DFT results

| Crystal | Space group | System | Theory | Remark | Result |
|---|---|---|---|---|---|
| self-trapped holes (a peroxide at charge +2) in amorphous In-Ga oxide (In:Ga = 1:5) | - | on atoms within a few Å of an O site at the top of the valence band, originally bonded to Ga at 1.77 Å, Ga at 1.78 Å, Fermi level at the conduction band minimum, against the perfect film | DD-PBE0 | a learned potential made the glass; not checked against measurements, and a related check on crystals missed; one site in one model | defect formation energy, q = +2 5.07 eV |
| W(110) (clean surface) | - | ordered monolayer of the phosphonic acid C18H39O3P (R-PO(OH)2 → RPO3H* + ½ H2, R = octadecyl), packing density 3.54 molecules/nm², 1 per supercell | rev-vdW-DF2 | this kind of calculation missed its lab check | monolayer thickness d between the uppermost atoms of the uncoated substrate and of the molecules, neglecting H 18.1 Å |
| O vacancy holding one H in amorphous Sn-Zn oxide (Sn:Zn = 1:2) | - | averaged over sites | r2SCAN meta-GGA | a learned potential made the glass; not checked against measurements | reaction energy per H atom for vacancy filling by H₂ gas (negative if favourable), vacancy charge 0 empty and +1 filled, EF at the conduction band minimum -0.28 eV; reaction energy per H atom for vacancy filling by H₂ gas (negative if favourable), vacancy charge +2 empty and +1 filled, EF at the conduction band minimum -0.51 eV |
| regular arsenic-arsenic bond near the interface of Al₂O₃ with the arsenic-terminated (001) face of GaAs | - | 1.0 Å into the GaAs from interface 1, the upper As-terminated (001) face of GaAs against Al2O3, total charge 0, reaction: among the atoms of As-As + HF, a step that breaks As-H and forms As-H | r²SCAN + harmonic transition-state theory | one path at one site in one model; a more direct path may be much lower; only H's modes are counted; no tunnelling; not checked against measurements | KIE (kH/kD) of the forward reaction at 125 °C 1.1; KIE (kH/kD) of the forward reaction at 400 °C 1.2; hydrogen-to-deuterium isotope effect on the backward reaction rate at 125 °C 1.0; hydrogen-to-deuterium isotope effect on the backward reaction rate at 400 °C 1.2 |
| hydroxylated monoclinic (1̄11) HfO₂ with surface densities of 2.3 × 10¹⁴ cm⁻² terminal OH, 2.3 × 10¹⁴ cm⁻² bridging OH and 2.3 × 10¹⁴ cm⁻² H₂O | - | N atom (in C8H25N4Sn; bonded to 2 C and Sn, and to Hf of the surface) of reacted Sn(NMe2)4 (turned into C8H25N4Sn (with H from the slab, on Hf and O)), 0.76 nm⁻² coverage | PBEsol ΔSCF on r²SCAN+rVV10 geometries | not checked against measurements; other products may be lower | N 1s core-electron binding energy shift (ΔCEBE) relative to N attached to 2 C and one Sn in gaseous Sn(N(CH3)2)4 -0.48 eV |
| bixbyite indium oxide | Ia3̄, #206 | N on the O site (NO), spin magnetic moments of 0 and 1 μB in charge states +5 and +4, respectively | HSE06 hybrid DFT | it has rearranged away from the named sites; an unsure charge correction; the same atoms are lower as another defect; such energies were too low in their lab check | vertical emission energy for radiative electron capture at charge state +5 0.99 eV |
| (2×1)-reconstructed Si(100) surface with each dimer atom capped by a single H | - | band of the Mo-N stretch of N bonded to two C and Mo (mixed with the skeletal bend at Mo bonded to three N and Si; symmetric N-C stretch of CH3 bonded to N; one mode per cell) at the reacting site after the step Si-H* + Mo(NtBu)2(NMe2)2 → Si-Mo(NtBu)2(NMe2)* + HNMe2, 1.2 nm² supercell | rev-vdW-DF2 | not checked against measurements; the product may have lower forms | IR intensity per cell from the dynamic dipole normal to the surface 0.1 km/mol |
| MgSiO₃ glass | - | one He atom, at rest in the lowest-energy site of one cell, centered 2.52 Å from the nearest atom of the pristine glass, shortest contact He–Mg 2.49 Å | r²SCAN+rVV10 | a learned potential made the glass; bonds of the glass change | highest harmonic frequency of the guest (host atoms fixed) 230 cm-1; 2nd highest guest harmonic frequency in the frozen-host approximation 210 cm-1; 3rd highest harmonic normal-mode frequency of the gas species with the glass network fixed 120 cm-1 |
| the intermediate in the aqueous cleavage of the Ge-O bond of GeH(SiH3)2-OH (a cluster model of SiGe) by HCl | - | 3 further explicit waters, etchant at 1 mol/L, its parts already together, associative path; at this point: adduct | B3LYP-D4/C-PCM | - | d(Ge–O) for the bond to the leaving group 2.468 Å; Ge–Cl bond distance (new bond) 2.382 Å; angle between the newly formed bond and the leaving-group bond 174 degrees |
| H₂O₂ cleavage of the Al-N bond in Al(NH₂)₂(NH₃)-NHAl(NH₂)₂(NH₃), a cluster model of AlN, in aqueous solution, with the O-O bond of H₂O₂ left intact | - | microsolvated by 3 extra waters, 1 mol/L etchant, metal binds the entering ligand first | ωB97M-V/C-PCM//B3LYP-D4 | this method missed its lab check; the change with temperature is unreliable; the metal has fewer neighbors than in many solids, so may react far more easily than its film; the metal may hold too few waters; ωB97M-V's barriers on metals are below measured ones; forms with a further bridge, which can be much lower, were left out | log10 k (Eyring, per bond, k in s⁻¹, 80 °C, 1 M etchant) 6.7 |
| amorphous oxide with a metal composition of In:Ga:Zn = 3:1:2 | - | O atom (bonded to 2 In and 1 Ga; 2.78 Å from the defect) at an O vacancy with one H 2.0 Å away (charge -1; as H on metal; the missing O was bonded to 3 In; the metals nearest to the vacant site are In at 1.7 Å, In at 1.7 Å, In at 2.2 Å, Ga at 3.6 Å and Ga at 3.6 Å) | r2SCAN meta-GGA | not checked against measurements; a learned potential made the glass; metals trap two of the electrons, and in HSE06 such forms are almost never as stable as charge +1; without the cell's charged background, about 0.2 eV higher per unit of positive charge; with the core hole its sign may differ | ΔEB(O 1s, initial state) with respect to the pristine-film O average -0.18 eV; O 1s binding energy shift in the initial-state approximation, relative to the same atom without the defect 0.01 eV |
| fluorinated (110) surface of rutile SnO₂ bearing 9.3 F atoms per nm² | - | reaction SnH3* + F* + H2(g) → SnH4* + HF(g) at a top Sn atom (originally bonded to 5 O and 1 F), surface unit cell of 1.29 nm² | rev-vdW-DF2//r²SCAN+rVV10 | not checked against measurements; a state may be metastable; sensitive to the slab's thickness; the last uptake includes an O atom's return to its site | reaction energy for uptake of the ligand 0.92 eV |
| ferroelectric Pca2_1 Hf₀.₅Zr₀.₅O₂(001) film sandwiched between Ti-terminated TiN(111) electrodes under short-circuit conditions | - | 8 cation planes thick, ordered alloy, rock-salt TiN strained to fit the film, single domain, polarization counted from cubic fluorite, with Al in place of all the outermost cations and 1/2 O removed for each outermost cation at its top interface | TASK on r²SCAN+rVV10 geometries | not checked against measurements; an interface reacted; such voltages were far off in lab checks, mostly with the wrong sign | built-in voltage (ΦBn,top − ΦBn,bottom)/q at D = 0 0.47 V |
| the reaction Ru(chd)(CO)3* → Ru(CO)3* + chd* on Al-terminated RuAl(100) precovered with 14.9 Al per nm² | - | 1.61 nm² cell, chd: 1,3-cyclohexadiene | r²SCAN+rVV10//rev-vdW-DF2 | the same calculation in rev-vdW-DF2 missed its lab check on clean surfaces' barriers; the surface itself rearranges; the layer is metastable; DFT didn't follow the whole path | activation energy from the adsorbed reactant 0.28 eV |
| β-gallium oxide | - | interstitial H neighboring C on the O site (Hᵢ–C(O)), O site type: 3 × Ga at mean 1.91 Å, spin polarization 1 μB at q = 0 and 0 μB at q = -1 | DD-r²SCAN | one charge is never the lowest (negative U) | mass-weighted structural difference ΔQ = (Σ mi ΔR_i²)^½ between charge states 0 and -1 2.34 amu^½ Å; ΔR_max between charge states 0 and -1 0.15 Å |
| F⁻-induced Si–N bond scission in SiF₃-NHSi(OH)₃ (a cluster representing silicon nitride) in water | - | 3 extra explicit H2O, [etchant] = 1 M, associative pathway | ωB97M-V/SMD//B3LYP-D4 | this method missed its lab check; the change with temperature is unreliable; ωB97M-V's Si-N barriers are far below those from measured etch rates | Gibbs free energy of activation ΔG‡ at 80 °C for the greatest climb from the reactants or any previously reached minimum 53.9 kJ/mol; log10 k (Eyring, per bond, k in s⁻¹, 80 °C, 1 M etchant) 4.9 |
| amorphous In-Zn-O with In:Zn = 1:2 | - | O atom (neighbours Zn at 1.88 Å (which has 4 O), Zn at 2.04 Å (4 O), In at 2.24 Å (6 O), In at 2.30 Å (5 O); 2.37 Å from the defect) at interstitial H (charge -1; as H on metal; nearest metals Zn at 1.6 Å, In at 1.8 Å, Zn at 2.4 Å, Zn at 2.9 Å and Zn at 3.1 Å) | r²SCAN ΔSCF | not checked against measurements; a learned potential made the glass; usually not the lowest form at this charge; without the cell's charged background, about 0.2 eV higher per unit of positive charge | XPS chemical shift ΔEb of the O 1s level relative to its mean in the defect-free film -0.43 eV |
| elementary step NH₃(ads) + O(ads) → NH₂(ads) + OH(ads) on C54-TiSi₂(131) (Si/Ti termination, axes a < b < c) | - | - | optB88-vdW//rev-vdW-DF2 | not checked against measurements | reaction energy at infinite separation of the adsorbed species 0.73 eV |
| Si-C bond cleavage of the Si(OH)₃-CF₃ cluster by the OH⁻ anion in aqueous solution (pristine or plasma-exposed low-k film model) | - | 3 extra explicit H2O, [etchant] = 1 M, associative pathway | ωB97M-V/C-PCM//B3LYP-D4 | this method missed its lab check | Gibbs free energy of the reactant complex relative to the separated reactants at 25 °C -40.7 kJ/mol; Gibbs energy of activation for TS1 measured from the separated reactants (Si-O formation and H transfer, 25 °C) 7.7 kJ/mol; ΔGIM relative to the sum of the isolated reactants (adduct intermediate, T = 25 °C) -41.8 kJ/mol; ΔG‡(TS2) with respect to the separated reactants for Si–C scission with H transfer at 25 °C -9.4 kJ/mol; Gibbs free energy of the product complex relative to the separated reactants at 25 °C -125.1 kJ/mol |
| gas-phase dissociative ionization e⁻ + YCp2Br → YCp2⁺ + Br + 2 e⁻ | - | - | r²SCAN-D4//ωB97X-D3(BJ) | not checked against measurements | thermochemical reaction threshold ΔE(0 K) 9.70 eV |
| HfZrO4 | Pc | F on O's site next to Y on Zr's site, polar orthorhombic phase, Hf and Zr in alternate (001) planes, charge +1, spin 1/2, on the O site with 1 Hf and 2 Zr at a mean 2.11 Å, about C1 symmetry | HSE06 hybrid DFT | a lower, rearranged state exists | total spin population on the F atoms 0.00 electrons; total spin population on the Hf atoms -0.03 electrons; total spin population on the O atoms 1.04 electrons; total spin population on the Y atoms 0.00 electrons; total spin population on the Zr atoms -0.01 electrons |
| clean (001) face of ZrO₂ in the monoclinic phase | - | surface Zr atom (bonded to 6 O; 0.9 Å below the adsorbate-free surface's top heavy atom) beside reacted EtOH (split into C2H5O (on Zr) and H (on O)), 0.93 nm⁻² coverage | r²SCAN ΔSCF on r²SCAN+rVV10 geometries | its lab check passed, but had no case like this; the surface is metastable, as it has a lower form; its calibration, in a metal, may not carry over; other products may be lower; less sure for a transition metal in a compound | Zr 3d5/2 core-level binding energy (CLBE, from the surface's pre-adsorption vacuum level, aligned to one measured peak) 187.35 eV |
| α-AlF3(01-12) with one added AlF3 unit | - | reaction Al* + 3 F* + PEt3(g) → AlF3(PEt3)(g) at the added Al atom (originally bonded to 5 F), 1.92 nm² cell | HSE06-D3(BJ)//r²SCAN+rVV10 | not checked against measurements | overall reaction energy per atom removed 1.41 eV |
| BN | F-43m | interstitial Zn, neutral | HSE06 (partly with r²SCAN force constants) + T-matrix and Boltzmann transport | the same calculation in r2SCAN missed its lab check; from a small supercell, whose images affect the defect strongly | defect concentration for a 10% reduction in lattice thermal conductivity at 300 K 1.4e+18 cm^-3; defect concentration for a 50% reduction in lattice thermal conductivity at 300 K 2.3e+19 cm^-3 |